| Formula | Space group | Method | Bulk modulus B_0 [GPa] |
|---|---|---|---|
| Hf2NiS4 | Cm | N12 | 80 |
| Al2Sn4O11 | P-1 | SevenNet-l3i5+D3(BJ) (machine-learned potential) | 131 |
| LaRuC2 | Cmcm | PBEsol | 166 |
| W8Al3B | P422 | PET-OMat-S (machine-learned potential) | 235 |
| RuPd3 | Pm-3m | LDA | 260 |
| HfZrTiN3 | P-3m1 | PET-OMAD-S (machine-learned potential) | 252 |
| ScCoH6 | R-3m | SevenNet-l3i5 (machine-learned potential) | 121 |
| RbKCdO2 | I4mm | MACE-MPA-0 (machine-learned potential) | 24 |
| Ba2AuP | R-3m | MACE-MPA-0 (machine-learned potential) | 24 |
| YRhAu2 | P4/mmm | PBEsol | 152 |
| MnFeB2 | Amm2 | PBEsol | 292 |
| Pb2MgSn2S5 | R-3m | PET-OMat-S (machine-learned potential) | 55 |